[HSE06 on r2SCAN+rVV10 geometries] silicon-doped o-HfO2 (Pbcn), dopant content 6.25% of cation sites, clamped to the polar phase's (111) plane at +3% biaxial strain, in its own lowest orientation, one quasi-random Hf30Si2O64 cell (remark: not checked against measurements): energy relative to the monoclinic film = -13.7 meV per formula unit
[LDA] tetragonal (P42/nmc) Hf0.5Zr0.5O2 with Si on 6.25% of the cation sites, clamped to the polar phase's (001) plane at +1% biaxial strain, in its own lowest orientation, one quasi-random Hf15Zr15Si2O64 cell (remark: the same calculation in r2SCAN+rVV10 missed its lab check; the tetragonal cell is distorted, and is tetragonal only on average): energy relative to the monoclinic film = 17.1 meV per formula unit
[PBEsol] tetragonal (P42/nmc) ZrO2 with Si on 6.25% of the cation sites, clamped to the polar phase's (111) plane at +3% biaxial strain, in its own lowest orientation, one quasi-random Zr30Si2O64 cell (remark: the same calculation in r2SCAN+rVV10 missed its lab check; the tetragonal cell is distorted, and is tetragonal only on average): energy relative to the monoclinic film = -21.1 meV per formula unit
[r2SCAN+rVV10] Al-substituted Pbca Hf0.5Zr0.5O2 (antipolar orthorhombic), Al/(all cations) = 6.25%, compensating O vacancy site fraction = 1.56%, clamped to the polar phase's (111) plane at +3% biaxial strain, in its own lowest orientation, one quasi-random Hf15Zr15Al2O63 cell (remark: not checked against measurements): energy relative to the monoclinic film = 38.7 meV per formula unit
[r²SCAN] Al-substituted Pbca ZrO2 (antipolar orthorhombic), Al/(all cations) = 6.25%, compensating O vacancy site fraction = 1.56%, clamped to the polar phase's (001) plane at +3% biaxial strain, in its own lowest orientation, one quasi-random Zr30Al2O63 cell (remark: not checked against measurements): energy relative to the monoclinic film = 116.1 meV per formula unit